Computed values

Task: estimate the RPBE ΔSCF on r2SCAN+rVV10 geometries result for a C atom (in C3H8N; bonded to 3 H and C) of the adsorbed product of the step Hf(NEtMe)4 → Hf(NEtMe)3* + NEtMe* on bare (100) face of TiN (adsorbate coverage of 0.86 per nm²) (remark: its lab check passed, but had no case like this; the product may have lower forms; the hole is probably overscreened in this small cell).
Answer: core-level C 1s binding energy (from the Fermi level, calibrated to one measured line) 285.77 eV

Q: What does ωB97M-V//ωB97X-D3(BJ) give for the gas-phase dissociation Si(iBu)F3⁻ → Si(iBu)F2⁻ + F (remark: not checked against measurements; the ion is at best metastable; a dipole-bound anion wouldn't show in this basis)?
A: The dissociation energy at 0 K is 4.42 eV.